DFT results

YRhP in P-6m2 / r²SCAN / nearest neighbours (Rh–P) 2.33 Å / nearest neighbours (Y–Rh) 3.05 Å
Sc3Zr in Pmmn / r²SCAN / nearest neighbours (Sc–Zr) 3.19 Å / nearest neighbours (Sc–Sc) 3.21 Å
Ag8SeCl6 in R-3 / r²SCAN / nearest neighbours (Ag–Cl) 2.58 Å / nearest neighbours (Ag–Se) 2.70 Å
Pd2Sn in P63/mmc / r²SCAN / nearest neighbours (Pd–Sn) 2.61 Å / nearest neighbours (Pd–Pd) 2.84 Å
Cs3Bi2PuTe6 in C2/m / r²SCAN+rVV10 / nearest neighbours (Bi–Te) 3.16 Å / nearest neighbours (Pu–Te) 3.17 Å / nearest neighbours (Cs–Te) 3.78 Å
AgSn4Se8 in R-3m / r²SCAN+rVV10 / nearest neighbours (Sn–Se) 2.73 Å / nearest neighbours (Ag–Se) 2.75 Å
NaUF6 in Fm-3m / r²SCAN+U / nearest neighbours (U–F) 2.08 Å / nearest neighbours (Na–F) 2.28 Å
Ca2CrWO6 in P-1 / r²SCAN+U / nearest neighbours (W–O) 1.91 Å / nearest neighbours (Cr–O) 1.97 Å / nearest neighbours (Ca–O) 2.30 Å
ScZn2Ga3 in Cmmm / r²SCAN / nearest neighbours (Zn–Zn) 2.70 Å / nearest neighbours (Zn–Ga) 2.74 Å / nearest neighbours (Sc–Ga) 2.82 Å
Cs3Pr2ScSe6 in C2/m / r²SCAN+rVV10 / nearest neighbours (Sc–Se) 2.78 Å / nearest neighbours (Pr–Se) 2.98 Å / nearest neighbours (Cs–Se) 3.53 Å
ZnGa2TeO6 in C2/c / r²SCAN / nearest neighbours (Ga–O) 1.82 Å / nearest neighbours (Te–O) 1.98 Å / nearest neighbours (Zn–O) 2.01 Å
Pd2Pt3Cu3 in C2/m / r²SCAN / nearest neighbours (Pt–Cu) 2.67 Å / nearest neighbours (Pt–Pt) 2.67 Å / nearest neighbours (Pd–Pd) 2.69 Å
NiCr2O6 in P-1 / r²SCAN+U / nearest neighbours (Cr–O) 1.56 Å / nearest neighbours (Ni–O) 1.96 Å
Cu6Zn2Ge in P-1 / r²SCAN / nearest neighbours (Cu–Zn) 2.53 Å / nearest neighbours (Cu–Cu) 2.55 Å / nearest neighbours (Cu–Ge) 2.58 Å
Cu2FeO2(BO3) ludwigite / r²SCAN+U / nearest neighbours (B–O) 1.37 Å / nearest neighbours (Cu–O) 1.93 Å / nearest neighbours (Fe–O) 2.01 Å
TaNiZn in P-62m / r²SCAN / nearest neighbours (Ni–Zn) 2.48 Å / nearest neighbours (Ta–Ni) 2.64 Å
Sr2PdCu6Si in R-3m / r²SCAN / nearest neighbours (Cu–Si) 2.27 Å / nearest neighbours (Pd–Cu) 2.53 Å / nearest neighbours (Sr–Cu) 3.16 Å
Na2USiO6 in P42/m / r²SCAN / nearest neighbours (Si–O) 1.64 Å / nearest neighbours (U–O) 1.83 Å / nearest neighbours (Na–O) 2.12 Å
Zn3P2S8 in P-3m1 / r²SCAN / nearest neighbours (P–S) 2.04 Å / nearest neighbours (Zn–S) 2.50 Å
SrIr2PdGa4 in R-3m / r²SCAN / nearest neighbours (Ir–Ga) 2.56 Å / nearest neighbours (Pd–Ga) 2.59 Å / nearest neighbours (Sr–Ga) 3.19 Å
RuAs4 in P21/c / r²SCAN / nearest neighbours (As–As) 2.41 Å / nearest neighbours (Ru–As) 2.49 Å
Ba2Ag3Se2S2 in I4/mmm / r²SCAN+rVV10 / nearest neighbours (Ag–S) 2.40 Å / nearest neighbours (Ag–Se) 2.78 Å / nearest neighbours (Ba–S) 3.17 Å
La3FeBi in Amm2 / r²SCAN+rVV10 / nearest neighbours (Fe–Fe) 2.29 Å / nearest neighbours (La–Fe) 2.47 Å / nearest neighbours (La–Bi) 3.35 Å
CrAl5 in P6322 / r²SCAN / nearest neighbours (Al–Al) 2.73 Å / nearest neighbours (Cr–Al) 2.73 Å
Co2Ni5Pd2 in C2/m / r²SCAN / nearest neighbours (Co–Ni) 2.43 Å / nearest neighbours (Ni–Pd) 2.53 Å
Y7Pd2Zn in P4/mbm / r²SCAN / nearest neighbours (Y–Pd) 2.90 Å / nearest neighbours (Y–Zn) 3.11 Å
ZnCoTeO6 in P-31c / r²SCAN+U / nearest neighbours (Co–O) 1.87 Å / nearest neighbours (Te–O) 1.93 Å / nearest neighbours (Zn–O) 2.13 Å
Y3In in I4/mmm / r²SCAN / nearest neighbours (Y–In) 3.41 Å / nearest neighbours (Y–Y) 3.41 Å
Ce4O3Cl4 in Pmm2 / r²SCAN+U / nearest neighbours (Ce–O) 2.35 Å / nearest neighbours (Ce–Cl) 3.10 Å
La2YPd9 in P4/mmm / r²SCAN / nearest neighbours (Pd–Pd) 2.89 Å / nearest neighbours (Y–Pd) 2.89 Å / nearest neighbours (La–Pd) 2.95 Å
La2AlGe2 in C2/c / r²SCAN / nearest neighbours (Al–Ge) 2.67 Å / nearest neighbours (La–Ge) 3.20 Å
NbMoS4 in P-6m2 / r²SCAN+rVV10 / nearest neighbours (Mo–S) 2.42 Å / nearest neighbours (Nb–S) 2.46 Å